Simulation summary

DFT (r2SCAN) run on Sr2IrGa [R3m] finished: density = 5.503 g/cm³, mean distance to the nearest neighbour = 2.863 Å, lattice constant a = 4.306 Å, mean distance from the Ir site to its 3 nearest neighbours = 2.486 Å
DFT (r2SCAN) run on Zn2GeSiP4 [I-4] finished: density = 3.803 g/cm³, mean distance to the nearest neighbour = 2.293 Å, lattice constant a = 5.412 Å, lattice constant c = 10.60 Å, mean distance from the P site to its 4 nearest neighbours = 2.328 Å
DFT (r2SCAN) run on Al5P2As3 [C2] finished: density = 3.196 g/cm³, mean distance to the nearest neighbour = 2.401 Å, lattice constant a = 12.51 Å, lattice constant b = 5.597 Å, lattice constant c = 8.847 Å, β of the conventional cell = 135.0 °
DFT (r2SCAN) run on CoNi3Al8 [Pm-3m] finished: density = 4.188 g/cm³, mean distance to the nearest neighbour = 2.426 Å, lattice constant a = 5.633 Å, mean distance from Co to its 8 nearest neighbours = 2.420 Å, mean distance from Ni to its 8 nearest neighbours = 2.446 Å
DFT (r2SCAN) run on lanthanum orthovanadate (LaVO4) [Pban] finished: density = 5.258 g/cm³, mean distance to the nearest neighbour = 1.862 Å, lattice constant a = 5.781 Å, lattice constant b = 5.782 Å, lattice constant c = 4.797 Å, mean distance from the V site to its 6 nearest neighbours = 2.143 Å
DFT (r2SCAN) run on Zn2AgB [R3m] finished: density = 7.728 g/cm³, mean distance to the nearest neighbour = 2.377 Å, lattice constant a = 2.869 Å, lattice constant c = 22.56 Å, mean distance from the Zn site to its 3 nearest neighbours = 2.248 Å
DFT (r2SCAN) run on B3 beryllium telluride finished: density = 5.012 g/cm³, mean distance to the nearest neighbour = 2.450 Å, lattice constant a = 5.657 Å, mean distance from the Te site to its 4 nearest neighbours = 2.450 Å [experiment: density 5.09 g/cm³ (zincblende, calculated density), a = 5.626 Å (sphalerite, 298 K)]
DFT (r2SCAN) run on c-trihafnium tetranitride, +1.5% strain applied along the [110] axis finished: density = 12.93 g/cm³, mean distance to the nearest neighbour = 2.182 Å, shortest distance from Hf to its first shell of neighbours = 2.178 Å, longest distance from Hf to its first shell of neighbours = 2.543 Å, mean transverse strain = -0.397 % [experiment: unstrained Hf3N4 (cubic (c-Hf3N4), I-43d): density 13.06 g/cm³]